SrNb2O6 in Pbcn, no. 60, temperature: 300, mass of: Sr, mass: 40.1 by Boltzmann equation in the hybrid HSE06, with Sr's mass set to 40.1 -> average κ_L at 300 K (HSE06 BTE, one element's mass modified) 3.16 W/mK, phonon thermal conductivity κ_ph in the best heat-conducting direction at 300 K from HSE06 Boltzmann transport, with the mass of one atomic species altered 4.70 W/mK, lattice thermal conductivity along the least conductive direction at 300 K (BTE, HSE06, atomic mass of one element changed) 2.13 W/mK, ratio of maximum to minimum directional lattice thermal conductivity at 300 K from the Boltzmann transport equation with HSE06 and a modified atomic mass for one element 2.21, isotopically pure κ_lat at 300 K (orientational average, phonon BTE, HSE06, mass substitution on one element) 3.18 W/mK, average fractional linewidth Γ/ω at T = 300 K from the HSE06 phonon BTE with a fictitious mass for one atomic species 2.23 %
ZnCoFe4O8 in F-43m, no. 216, temperature: 300, mass of: Fe, mass: 30.0 by Boltzmann equation in the hybrid HSE06, with Fe's mass set to 30 (remark: without scattering by spins) -> average κ_L at 300 K (HSE06 BTE, one element's mass modified) 20.51 W/mK, phonon thermal conductivity κ_ph in the best heat-conducting direction at 300 K from HSE06 Boltzmann transport, with the mass of one atomic species altered 20.51 W/mK, lattice thermal conductivity along the least conductive direction at 300 K (BTE, HSE06, atomic mass of one element changed) 20.51 W/mK, ratio of maximum to minimum directional lattice thermal conductivity at 300 K from the Boltzmann transport equation with HSE06 and a modified atomic mass for one element 1.00, isotopically pure κ_lat at 300 K (orientational average, phonon BTE, HSE06, mass substitution on one element) 20.76 W/mK, κ_L along a at 300 K (HSE06 BTE, one element's mass changed) 20.51 W/mK
CaHfN2 in R-3m, no. 166, temperature: 300, mass of: Ca, mass: 7.0 by Boltzmann equation in the hybrid HSE06, with Ca's mass set to 7 -> average κ_L at 300 K (HSE06 BTE, one element's mass modified) 15.34 W/mK, phonon thermal conductivity κ_ph in the best heat-conducting direction at 300 K from HSE06 Boltzmann transport, with the mass of one atomic species altered 17.36 W/mK, lattice thermal conductivity along the least conductive direction at 300 K (BTE, HSE06, atomic mass of one element changed) 11.30 W/mK, ratio of maximum to minimum directional lattice thermal conductivity at 300 K from the Boltzmann transport equation with HSE06 and a modified atomic mass for one element 1.54, isotopically pure κ_lat at 300 K (orientational average, phonon BTE, HSE06, mass substitution on one element) 15.53 W/mK, average fractional linewidth Γ/ω at T = 300 K from the HSE06 phonon BTE with a fictitious mass for one atomic species 1.93 %
VO in Pmmn, no. 59, temperature: 300, mass of: O, mass: 50.9 by Boltzmann equation in the hybrid HSE06, with O's mass set to 50.9 (remark: without scattering by spins) -> average κ_L at 300 K (HSE06 BTE, one element's mass modified) 63.46 W/mK, phonon thermal conductivity κ_ph in the best heat-conducting direction at 300 K from HSE06 Boltzmann transport, with the mass of one atomic species altered 76.31 W/mK, lattice thermal conductivity along the least conductive direction at 300 K (BTE, HSE06, atomic mass of one element changed) 54.71 W/mK, ratio of maximum to minimum directional lattice thermal conductivity at 300 K from the Boltzmann transport equation with HSE06 and a modified atomic mass for one element 1.39, isotopically pure κ_lat at 300 K (orientational average, phonon BTE, HSE06, mass substitution on one element) 63.91 W/mK, κ_L along a at 300 K (HSE06 BTE, one element's mass changed) 76.31 W/mK